Crystal	Space group	System	Theory	Remark	Result
BaPd2P2	P4/mmm	-	r²SCAN+SOC	The undoped crystal's own electrons and holes change the coefficient by 10 μV/K or more up to 10²¹ per cm³ at 300 K, up to 10²¹ at 600 K and up to 10²¹ at 900 K, and the second set's often at heavier doping and lower temperature too. Those values, of which some even have their sign reversed, hang on the overlap, and on giving electrons and holes the same relaxation time. r2SCAN can close a real gap	undoped conductivity over relaxation time (300 K) 410 ×10¹⁸ per Ω m s; undoped conductivity over relaxation time (600 K) 410 ×10¹⁸ per Ω m s; undoped conductivity over relaxation time (900 K) 400 ×10¹⁸ per Ω m s
Cs₂KRh(CN)₆	P2₁/c	-	DFT-r2SCAN	-	static dielectric constant 5
Ag₂BiScS₄	P2/m	negative charge carriers (e⁻)	HSE06+SOC	-	highest power factor over relaxation time (300 K) 14 ×10¹⁰ W/(m K² s); highest power factor over relaxation time (600 K) 40 ×10¹⁰ W/(m K² s); highest power factor over relaxation time (900 K) 60 ×10¹⁰ W/(m K² s)
CdC7H2O6·3H2O	P1	-	DFT-r2SCAN	-	highest polar longitudinal frequency 3717 cm-1
AgSbS	Pnma	-	r²SCAN+rVV10	without LO-TO splitting	highest zone-center phonon frequency 350 cm-1
Mg₂NbN₃	Cmc2₁	-	DFT-r2SCAN	-	calculated non-polar reference's band gap 1.96 eV
NbRuP	Pnma	holes in the valence band	HSE06+SOC	-	Seebeck coefficient at 600 K (doping 1e+18 per cm³) -6 μV/K; Seebeck coefficient at 600 K (doping 1e+19 per cm³) -6 μV/K; Seebeck coefficient at 600 K (doping 1e+20 per cm³) -5 μV/K; Seebeck coefficient at 600 K (doping 1e+21 per cm³) 1 μV/K
Rb₇Au₅O₂	Immm	negative charge carriers (e⁻)	r²SCAN+SOC	The undoped crystal's own electrons and holes change the coefficient by 10 μV/K or more up to 10¹⁸ per cm³ at 900 K, and the second set's often at heavier doping and lower temperature too. Those values hang on the gap, and on giving electrons and holes the same relaxation time. r2SCAN usually makes a gap too narrow	Seebeck coefficient at 900 K (doping 1e+18 per cm³) -432 μV/K; Seebeck coefficient at 900 K (doping 1e+19 per cm³) -355 μV/K; Seebeck coefficient at 900 K (doping 1e+20 per cm³) -189 μV/K; Seebeck coefficient at 900 K (doping 1e+21 per cm³) -67 μV/K